Computed values

| formula | space group | case | theory | remark | result |
|---|---|---|---|---|---|
| Al1 In1 O2 | R-3m | Fe in an interstitial position | r2SCAN meta-GGA | may include the filling of a band | binding energy (BE) of one additional Fe atom -2.78 eV |
| Mg1 O8 V4 | Imm2 | - | HSE06 hybrid DFT | - | theoretical energy gap 2.11 eV |
| Ge4 Se9 | Pca21 | substitutional Ga on the Ge site | the study of a defect (r2SCAN+rVV10, along one configuration coordinate) | - | HR factor of the defect 30.7; room-temperature linewidth of the acceptor emission band 0.39 eV |
| Cd1 Ga3 Sr1 | I-4m2 | (112) surface | r2SCAN meta-GGA | - | ΔE_ads of undissociated H2 at the r²SCAN level -0.10 eV |
| Ge1 Mn6 Si1 | P4/mmm | (112) surface | r2SCAN meta-GGA | - | surface energy per unit area 1.60 J/m² |
| As1 Cu3 S4 | P-43m | - | RPBE | - | hydrogen adsorption energy calculated with the RPBE functional -0.51 eV; OH adsorption energy (RPBE) 0.80 eV |
| Ba1 Bi1 Gd1 O6 Sr1 | P-1 | - | r2SCAN+rVV10 | - | shear modulus 63 GPa; tensile modulus 162 GPa |
| Co3 Ru1 Sc2 | P63/mmc | (10-10) surface | r2SCAN meta-GGA | - | ΔE_ads of undissociated H2O at the r²SCAN level -1.00 eV |
| Ba7 O8 Y1 | Fm-3m | - | r2SCAN+rVV10 | - | formation enthalpy -2.87 eV per atom |
| B2 Ru5 Si1 Zr2 | P4/mbm | - | r2SCAN, at 300 K with vibrations | - | V(300 K) from r2SCAN with phonon contributions 13.16 Å3/atom |
| Ge1 Ni1 Sc2 | P21/m | - | r2SCAN+rVV10 | - | formation enthalpy -0.62 eV per atom |
| B2 Ir5 Mg2 Zn1 | P4/mbm | - | r2SCAN meta-GGA | - | magnetic moment per atom 0.00 μB per atom |
| Ag1 Fe1 O6 Se2 | Pna21 | - | r2SCAN+U | - | shear modulus 24 GPa; tensile modulus 63 GPa |
| Y5SnTe4 | I4/m | - | r2SCAN meta-GGA | - | shear modulus 33 GPa; tensile modulus 84 GPa |
| SrAu2Ga | Pnma | compare: mixture | DFT (PBEsol) | - | volume V from the PBE functional revised for solids (PBEsol) 21.38 Å3/atom; E_form at the PBEsol level -0.625 eV per atom |
| Mg1 N1 Zr2 | R-3m | dilute solid solution of lead | r2SCAN meta-GGA | - | enthalpy of dissolution per Pb atom -0.98 eV; E_sol(Pb) at the solubility limit -0.31 eV; volume change per Pb solute atom -2.8 Å^3 |
| Ge4 Li4 Pr3 | Immm | - | r2SCAN meta-GGA | - | formation enthalpy -0.75 eV per atom |
| N5 Y1 Zr4 | Immm | (103) surface | r2SCAN meta-GGA | - | workfunction 2.04 eV |
| Sc2Ge2O7 | P-1 | no spin | r2SCAN+rVV10 | - | theoretical energy gap 4.40 eV |
| W2Mo3Si3 | Ibam | - | RPBE | - | oxygen adsorption energy calculated with the RPBE functional -1.06 eV; carbon adsorption energy calculated with the RPBE functional 1.31 eV; ΔE_C* − ΔE_O* (RPBE) 2.367 eV |
| Cu1 F4 K2 | Cmce | (100) surface | r2SCAN+U+rVV10 | - | surface energy per unit area 0.30 J/m² |
| C1 Cr2 V1 | Cmcm | - | r2SCAN meta-GGA | - | D_calc 7.03 g/cm³; ΔE vs. competing phases 199 meV atom⁻¹; atomization energy per atom 4.92 eV per atom; DOS(E_F) 0.72 per eV per atom |
| Ge2 Mn1 Rh4 | R-3m | - | r2SCAN meta-GGA | - | D_calc 10.00 g/cm³; ΔE vs. competing phases 6 meV atom⁻¹; atomization energy per atom 5.21 eV per atom; DOS(E_F) 0.32 per eV per atom |
| Ba3 Cr1 O6 | Cmc21 | (110) surface | the study of adsorption in HSE06+D4 (starting from r2SCAN's structures) | - | H* adsorption energy ΔE_ads (hybrid DFT, HSE06+D4) -1.57 eV |